Computed values

1. Al10InGaN12 (C2/m): PW91 (remark: doubtful: it includes the strain energy of another functional's geometry) ΔE_mix vs. C2/m Al5InN6 and C2/m Al5GaN6 5.191 meV/atom